With r2SCAN, we obtain for a sulfur interstitial in hexagonal TaN (space group P-62m, no. 189) (most stable configuration, S on the site of a displaced N atom, 5 Ta and 6 N neighboring S, host N left off lattice positions) a S LVM energy (lowest of 3 modes, fixed host) of 56 meV, a second-lowest of the three local vibrational mode energies of S (host atoms fixed) of 60 meV and a highest S vibrational frequency ħω in the rigid-lattice approximation of 65 meV.

With r2SCAN, we obtain for a sulfur interstitial in tetragonal Ta (space group P4_2/mnm, no. 136) (ground-state configuration, S adjacent to 7 Ta) a S LVM energy (lowest of 3 modes, fixed host) of 36 meV, a second-lowest of the three local vibrational mode energies of S (host atoms fixed) of 37 meV and a highest S vibrational frequency ħω in the rigid-lattice approximation of 70 meV.